Relaxed structures from a DFT study of S on As's site at the Al core of the 90° Shockley partial in AlAs (F-43m)

They can include metastable forms and reference structures, such as a clean host or a free molecule. Learned potentials proposed many of the starting structures, and made any amorphous part.

The defect in the dipole's cell (Al288As287S, charge +1), relaxed in r2SCAN:
576
Lattice="19.6482 -19.728 0.0167 22.0094 19.728 -0.0284 0 0 16.0645" pbc="T T T"
As 15.678 -13.552 0.009
Al 18.007 -12.732 0.009
As 10.989 -10.258 0.023
As 17.979 -10.268 0.006
Al 20.303 -9.451 0.005
As 20.343 -6.987 0.005
As 27.23 -7.007 0.002
Al 22.663 -6.163 0.002
Al 29.539 -6.221 0.023
Al 8.608 -6.126 0.011
Al 15.72 -6.149 0.001
As 29.605 -3.752 0.018
As 36.276 -3.799 -0.008
As 8.516 -3.669 0.009
As 22.796 -3.698 0
Al 3.809 -2.864 0.007
Al 18.219 -2.87 0.002
As 18.569 -0.425 0.004
Al 1.092 0.418 0.009
Al 7.908 0.411 0.026
As 35.472 2.834 0.009
As 21.197 2.875 -0.003
Al 23.527 3.715 -0.006
Al 37.798 3.712 -0.016
Al 16.691 3.757 -0.001
As 30.653 6.121 0.039
As 16.754 6.196 0.007
As 23.637 6.173 0
Al 19.052 7.001 0.001
Al 25.966 6.99 0.005
Al 32.989 6.978 0.004
As 12.155 9.417 -0.01
As 19.067 9.452 0.007
As 26.001 9.454 0.001
Al 14.457 10.213 0.028
Al 21.367 10.282 -0.003
Al 28.327 10.281 0.011
As 21.323 12.742 -0.008
As 28.299 12.747 -0.007
Al 16.719 13.48 -0.002
Al 23.63 13.567 -0.012
As 23.51 16.026 -0.025
Al 18.882 16.829 -0.024
As 3.429 -0.417 0.064
Al 30.636 3.638 0.1
As 14.429 12.66 0.075
Al 31.921 -3.022 0.231
Al 14.018 0.611 0.249
As 32.476 -0.612 0.744
Al 11.679 0.642 1.304
As 34.778 -0.618 1.75
As 12.261 -3.525 1.865
As 28.851 -0.475 1.943
Al 24.376 0.429 1.935
As 10.966 2.915 1.941
As 16.974 -16.841 2.012
Al 19.288 -16.013 2.016
As 19.173 -13.556 2.014
As 26.065 -13.533 1.994
Al 14.478 -12.756 2.019
Al 21.484 -12.736 2.013
As 14.476 -10.271 2.014
As 21.452 -10.277 2.01
As 28.338 -10.285 1.998
Al 23.759 -9.451 2.011
Al 30.652 -9.529 2.01
Al 9.831 -9.393 2.034
Al 16.815 -9.448 2.017
As 30.643 -7.095 2.016
As 16.86 -6.978 2.02
As 23.791 -6.994 2.009
As 9.844 -6.893 2.021
Al 19.2 -6.162 2.015
Al 26.1 -6.189 2.007
Al 12.188 -6.039 1.966
As 5.029 -3.67 2.025
As 19.337 -3.698 2.019
As 26.199 -3.726 2.001
Al 35.149 -3.05 2.018
Al 21.678 -2.861 2.005
Al 28.504 -2.936 2.017
Al 7.349 -2.79 2.041
Al 14.725 -2.833 1.988
As 22.023 -0.41 1.989
Al 4.62 0.428 2.049
Al 17.546 0.414 2.049
Al 39.317 0.434 1.967
As 4.225 2.873 1.998
As 17.768 2.869 2.009
As 24.697 2.879 1.992
Al 34.197 3.59 2.02
Al 6.491 3.748 1.967
Al 20.075 3.706 2.01
Al 27.064 3.685 2.003
Al 13.231 3.801 1.966
As 34.149 6.088 2.003
As 13.294 6.23 2.005
As 20.179 6.164 2.01
As 27.144 6.154 2.009
Al 8.712 7.004 1.957
Al 15.605 6.985 2.014
Al 22.489 7.001 2.009
As 15.612 9.427 2.033
As 22.523 9.462 2.008
As 29.518 9.456 2.021
Al 17.908 10.25 2.015
Al 24.84 10.291 2.007
As 17.867 12.704 2.016
As 24.81 12.756 2
Al 20.156 13.546 2.002
Al 27.13 13.594 2.002
As 20.036 16.006 1.986
Al 22.322 16.85 1.982
As 21.986 19.305 1.983
Al 32.933 -6.312 2.124
As 15.255 -0.433 2.085
Al 29.488 6.968 2.05
As 7 -0.349 2.154
As 31.766 2.785 2.155
As 32.89 -3.874 2.267
Al 31.081 0.413 2.478
S 11.844 -0.38 3.708
Al 11.198 -2.756 3.933
As 38.113 -0.423 3.918
Al 27.704 0.417 3.898
Al 35.736 0.419 3.886
As 20.44 -16.85 4.022
Al 22.739 -16.021 4.025
As 15.676 -13.561 4.022
As 22.628 -13.566 4.021
Al 18.005 -12.739 4.021
Al 24.926 -12.744 4.015
As 10.992 -10.268 4.034
As 17.981 -10.276 4.02
As 24.885 -10.293 4.016
Al 20.304 -9.456 4.019
Al 27.189 -9.5 4.009
Al 13.316 -9.397 4.013
As 27.187 -7.06 4.016
As 20.347 -6.995 4.018
As 13.341 -6.9 3.993
Al 29.501 -6.344 4.024
Al 22.663 -6.165 4.015
Al 15.707 -6.128 4.028
Al 8.694 -5.997 4.032
As 29.492 -3.923 4.009
As 36.282 -3.775 4.048
As 15.815 -3.661 4.04
As 22.791 -3.705 4.011
As 8.722 -3.456 4.031
Al 3.791 -2.871 4.023
Al 18.2 -2.856 4.026
Al 25.109 -2.88 4.006
As 3.44 -0.42 4.017
As 25.403 -0.423 3.977
Al 1.118 0.424 3.997
Al 14.1 0.419 4.043
Al 20.925 0.424 4.029
As 28.215 2.841 4.033
As 14.312 2.871 3.964
As 21.213 2.877 4.013
As 35.451 2.862 4.008
As 7.574 2.994 4
Al 16.629 3.685 4.008
Al 23.543 3.714 4.004
Al 37.794 3.704 3.986
Al 9.862 3.788 3.964
As 16.718 6.142 4.021
As 9.86 6.226 3.962
As 23.653 6.178 4.011
Al 12.156 7.014 4.01
Al 19.025 6.97 4.016
Al 25.982 7.007 4.014
Al 32.991 6.966 4.018
As 12.15 9.448 4.018
As 19.053 9.427 4.019
As 26.028 9.481 4.012
Al 14.464 10.204 4.048
Al 21.355 10.268 4.015
Al 28.359 10.33 4.021
As 21.315 12.728 4.009
As 28.368 12.823 4.006
Al 16.721 13.496 4.033
Al 23.621 13.559 4.005
As 23.497 16.017 3.992
Al 18.879 16.85 3.985
As 18.58 -0.413 4.087
As 30.649 6.114 4.082
As 14.447 12.64 4.091
Al 8.052 0.588 4.218
Al 30.623 3.631 4.15
Al 31.702 -3.047 4.27
As 31.188 -0.626 4.804
Al 10.374 0.575 5.346
As 28.876 -0.621 5.78
As 34.805 -0.481 5.926
Al 39.298 0.423 5.935
As 10.995 2.9 5.923
As 16.956 -16.85 6.024
Al 19.278 -16.023 6.029
As 19.164 -13.564 6.032
As 26.064 -13.531 6.034
Al 14.512 -12.717 6.03
Al 21.478 -12.744 6.031
As 21.444 -10.285 6.03
As 28.34 -10.282 6.019
As 14.491 -10.244 6.018
Al 23.751 -9.462 6.023
Al 30.648 -9.508 6.045
Al 9.831 -9.397 6.04
Al 16.829 -9.44 6.027
As 16.873 -6.977 6.023
As 23.776 -7.007 6.026
As 9.843 -6.898 6.037
Al 19.209 -6.163 6.026
Al 26.086 -6.219 6.026
Al 12.187 -6.05 6.011
As 26.159 -3.766 6.023
As 5.014 -3.694 6.021
As 19.347 -3.704 6.024
As 12.253 -3.539 6.018
Al 28.467 -3.042 6.006
Al 21.685 -2.867 6.022
Al 35.124 -2.947 6.037
Al 7.323 -2.794 6.035
As 22.04 -0.418 6.029
Al 24.358 0.441 6.005
As 4.216 2.878 6.021
As 17.743 2.867 6.021
As 24.682 2.889 6.02
Al 6.489 3.75 6.029
Al 13.273 3.729 5.994
Al 20.064 3.696 6.016
Al 27.035 3.708 6.019
As 13.29 6.176 6.003
As 20.173 6.157 6.023
As 27.135 6.172 6.028
As 34.196 6.166 6.025
Al 8.715 7.002 5.982
Al 15.595 6.969 6.033
Al 22.487 6.991 6.018
As 22.52 9.454 6.02
As 29.513 9.471 6.035
Al 17.908 10.236 6.028
Al 24.838 10.281 6.019
As 17.876 12.686 6.028
As 24.804 12.744 6.011
Al 20.158 13.552 6.015
Al 27.123 13.577 6.01
As 20.037 16.016 5.996
Al 22.326 16.858 5.997
As 22.002 19.317 5.973
As 30.641 -7.069 6.054
Al 32.942 -6.303 6.111
Al 14.68 -2.8 6.064
As 6.773 -0.392 6.082
Al 4.485 0.421 6.053
Al 17.37 0.424 6.068
Al 34.274 3.701 6.051
Al 29.476 6.99 6.065
As 15.609 9.415 6.053
As 32.908 -3.862 6.198
As 14.959 -0.348 6.183
As 31.943 2.836 6.174
Al 32.593 0.456 6.489
As 10.243 -0.407 7.655
Al 10.834 -2.786 7.947
Al 27.943 0.421 7.915
Al 35.96 0.4 7.886
Al 9.887 3.746 7.948
As 20.433 -16.853 8.039
Al 22.732 -16.022 8.043
As 15.678 -13.552 8.042
As 22.632 -13.561 8.039
Al 18.007 -12.732 8.042
Al 24.922 -12.705 8.03
As 17.978 -10.268 8.04
As 24.899 -10.256 8.032
Al 20.303 -9.45 8.038
Al 27.21 -9.462 8.027
Al 13.323 -9.417 8.028
As 20.343 -6.987 8.04
As 27.23 -7.007 8.035
As 13.364 -6.937 8.002
Al 22.663 -6.162 8.036
Al 15.72 -6.147 8.031
As 36.276 -3.799 8.025
As 8.519 -3.666 8.048
As 15.855 -3.689 8.031
As 22.796 -3.698 8.034
Al 3.815 -2.861 8.04
Al 18.217 -2.868 8.033
Al 25.119 -2.867 8.025
As 18.571 -0.424 8.022
As 25.561 -0.419 7.954
As 38.262 -0.434 7.974
Al 1.106 0.419 8.04
Al 20.896 0.425 8.012
As 35.472 2.835 8.041
As 7.629 2.878 8.01
As 21.197 2.876 8.028
As 28.245 2.862 8.005
As 14.41 3.013 8.021
Al 23.527 3.716 8.026
Al 37.798 3.713 8.017
Al 16.694 3.761 8.036
As 9.86 6.191 7.976
As 16.757 6.2 8.041
As 23.637 6.174 8.031
Al 12.161 6.979 8.014
Al 19.054 7.004 8.034
Al 25.967 6.991 8.037
Al 32.989 6.978 8.035
As 12.155 9.417 8.022
As 19.069 9.455 8.039
As 26.001 9.455 8.033
Al 21.369 10.285 8.029
Al 28.327 10.282 8.044
As 21.325 12.744 8.024
As 28.3 12.749 8.026
Al 16.72 13.48 8.03
Al 23.632 13.57 8.02
As 23.514 16.03 8.006
Al 18.882 16.829 8.009
As 10.989 -10.258 8.053
Al 29.539 -6.221 8.056
Al 8.609 -6.123 8.05
As 29.605 -3.752 8.051
As 3.45 -0.413 8.094
Al 7.943 0.41 8.059
Al 30.636 3.638 8.132
As 30.653 6.121 8.07
Al 14.457 10.213 8.061
As 14.43 12.66 8.107
Al 31.921 -3.022 8.264
Al 13.975 0.621 8.301
As 32.475 -0.612 8.777
Al 11.652 0.608 9.397
As 34.777 -0.617 9.782
As 12.259 -3.574 9.891
As 16.975 -16.84 10.044
Al 19.29 -16.013 10.048
As 19.173 -13.555 10.047
As 26.067 -13.528 10.022
Al 21.486 -12.736 10.046
As 14.473 -10.269 10.043
As 21.452 -10.277 10.044
As 28.34 -10.288 10.027
Al 23.76 -9.452 10.043
Al 30.653 -9.53 10.043
Al 16.813 -9.445 10.048
As 30.643 -7.095 10.048
As 23.791 -6.994 10.042
Al 19.196 -6.159 10.047
Al 26.101 -6.19 10.04
Al 12.19 -6.059 9.986
As 26.198 -3.726 10.034
Al 35.149 -3.05 10.05
Al 21.674 -2.86 10.037
Al 28.504 -2.936 10.05
Al 14.703 -2.816 10.021
As 28.85 -0.475 9.976
As 22.019 -0.409 10.018
Al 24.372 0.429 9.966
Al 39.32 0.436 9.998
As 4.228 2.869 10.029
As 10.97 2.929 9.955
As 17.772 2.87 10.041
As 24.696 2.878 10.024
Al 20.075 3.708 10.042
Al 27.062 3.683 10.035
Al 6.49 3.754 9.997
Al 13.235 3.796 10.005
As 34.148 6.088 10.034
As 13.298 6.229 10.039
As 20.181 6.165 10.042
As 27.142 6.152 10.041
Al 8.718 6.999 9.985
Al 15.606 6.988 10.049
Al 22.49 7.002 10.041
As 22.523 9.463 10.039
Al 17.909 10.253 10.048
Al 24.84 10.292 10.04
As 17.868 12.706 10.048
As 24.811 12.757 10.032
Al 20.157 13.548 10.034
Al 27.131 13.595 10.036
As 20.038 16.007 10.018
Al 22.325 16.851 10.013
As 21.991 19.306 10.011
Al 14.477 -12.754 10.05
Al 9.827 -9.398 10.066
As 16.856 -6.975 10.052
As 9.841 -6.904 10.054
As 5.031 -3.668 10.057
As 19.333 -3.696 10.052
Al 7.356 -2.792 10.09
As 15.276 -0.423 10.099
Al 4.651 0.426 10.08
Al 17.55 0.412 10.068
Al 34.197 3.591 10.052
Al 29.487 6.965 10.082
As 15.613 9.43 10.065
As 29.515 9.451 10.053
Al 32.933 -6.312 10.156
As 7.04 -0.342 10.2
As 31.765 2.785 10.187
As 32.89 -3.874 10.299
Al 31.079 0.413 10.511
As 11.79 -0.391 11.712
As 38.114 -0.422 11.947
Al 27.701 0.416 11.931
Al 35.736 0.42 11.918
Al 24.929 -12.744 12.046
As 24.887 -10.293 12.048
Al 27.192 -9.505 12.04
Al 13.315 -9.398 12.046
As 27.188 -7.064 12.048
As 13.337 -6.906 12.026
Al 22.661 -6.164 12.048
As 29.492 -3.924 12.041
As 22.789 -3.704 12.043
Al 25.107 -2.88 12.038
Al 11.194 -2.762 11.959
As 3.447 -0.42 12.04
As 25.399 -0.423 12.01
Al 1.124 0.424 12.025
As 14.327 2.863 11.996
As 21.212 2.876 12.046
As 35.451 2.863 12.04
As 7.566 3.008 12.03
Al 16.626 3.689 12.039
Al 23.541 3.712 12.037
Al 37.794 3.707 12.018
Al 9.863 3.784 11.984
As 9.86 6.225 11.992
As 23.651 6.176 12.043
Al 12.157 7.013 12.041
Al 19.028 6.973 12.048
Al 25.979 7.003 12.046
As 26.023 9.475 12.044
Al 21.356 10.269 12.047
As 21.315 12.729 12.041
As 28.359 12.808 12.039
Al 23.62 13.559 12.037
As 23.496 16.017 12.023
Al 18.88 16.851 12.016
As 20.442 -16.851 12.053
Al 22.743 -16.023 12.056
As 15.675 -13.558 12.055
As 22.631 -13.568 12.052
Al 18.005 -12.737 12.053
As 10.991 -10.272 12.066
As 17.979 -10.274 12.052
Al 20.303 -9.455 12.051
As 20.344 -6.993 12.05
Al 29.501 -6.345 12.056
Al 15.698 -6.123 12.059
Al 8.681 -6.01 12.065
As 36.283 -3.774 12.08
As 15.803 -3.655 12.069
As 8.712 -3.493 12.068
Al 3.79 -2.872 12.054
Al 18.189 -2.852 12.057
As 18.581 -0.411 12.114
Al 14.087 0.394 12.067
Al 20.923 0.423 12.061
As 28.213 2.84 12.065
As 16.724 6.146 12.053
As 30.648 6.112 12.114
Al 32.99 6.964 12.05
As 12.151 9.448 12.05
As 19.055 9.429 12.051
Al 14.465 10.205 12.08
Al 28.353 10.321 12.053
As 14.448 12.641 12.124
Al 16.722 13.496 12.065
Al 30.622 3.63 12.182
Al 31.702 -3.047 12.302
Al 8.044 0.611 12.305
As 31.187 -0.626 12.836
Al 10.367 0.606 13.42
As 28.875 -0.621 13.812
Al 28.467 -3.043 14.038
As 34.805 -0.481 13.957
Al 24.355 0.44 14.039
Al 39.298 0.424 13.965
As 10.983 2.934 13.971
Al 13.268 3.727 14.009
Al 20.063 3.696 14.049
As 13.293 6.176 14.035
Al 8.718 6.996 14.015
As 24.799 12.739 14.043
Al 20.158 13.552 14.047
Al 27.118 13.57 14.04
As 20.036 16.016 14.028
Al 22.325 16.857 14.029
As 22.002 19.317 14
As 16.956 -16.849 14.055
Al 19.278 -16.023 14.06
As 19.165 -13.563 14.063
As 26.063 -13.526 14.069
Al 14.511 -12.714 14.065
Al 21.479 -12.744 14.061
As 21.444 -10.285 14.061
As 28.341 -10.286 14.052
As 14.488 -10.24 14.055
Al 23.752 -9.463 14.054
Al 30.648 -9.508 14.076
Al 9.828 -9.403 14.073
Al 16.827 -9.438 14.059
As 30.642 -7.069 14.086
As 16.869 -6.975 14.054
As 23.776 -7.008 14.057
As 9.84 -6.91 14.068
Al 32.943 -6.303 14.143
Al 19.206 -6.16 14.058
Al 26.086 -6.22 14.057
Al 12.186 -6.06 14.053
As 26.159 -3.767 14.054
As 5.003 -3.703 14.054
As 19.343 -3.702 14.053
As 12.247 -3.571 14.054
Al 21.682 -2.866 14.054
Al 35.125 -2.947 14.069
Al 7.314 -2.814 14.053
Al 14.663 -2.799 14.093
As 6.743 -0.415 14.125
As 22.034 -0.417 14.064
Al 4.469 0.415 14.09
Al 17.382 0.421 14.105
As 4.215 2.875 14.055
As 17.745 2.865 14.053
As 24.681 2.888 14.053
Al 27.033 3.706 14.051
Al 34.274 3.701 14.083
Al 6.484 3.756 14.059
As 20.173 6.157 14.055
As 27.133 6.17 14.061
As 34.196 6.167 14.058
Al 15.596 6.971 14.062
Al 22.486 6.99 14.051
Al 29.475 6.986 14.097
As 15.61 9.416 14.085
As 22.518 9.451 14.053
As 29.51 9.466 14.067
Al 17.909 10.236 14.06
Al 24.836 10.277 14.051
As 17.876 12.687 14.061
As 32.908 -3.862 14.23
As 14.993 -0.353 14.214
As 31.943 2.836 14.206
Al 32.593 0.456 14.521
As 10.207 -0.405 15.742
Al 27.943 0.421 15.948
Al 35.96 0.399 15.918
Al 10.829 -2.784 15.957
As 25.561 -0.419 15.986
As 38.263 -0.433 16.004
As 7.623 2.879 16.041
As 28.245 2.862 16.037
As 14.401 3.012 16.05
Al 9.88 3.752 15.985
As 9.858 6.195 16.021
Al 12.16 6.98 16.041
As 20.431 -16.853 16.072
Al 22.73 -16.021 16.074
As 22.631 -13.561 16.071
Al 24.922 -12.706 16.065
As 24.899 -10.256 16.065
Al 27.21 -9.463 16.058
Al 13.321 -9.414 16.07
As 13.361 -6.931 16.051
As 15.857 -3.692 16.056
Al 25.119 -2.867 16.056
Al 20.896 0.425 16.052
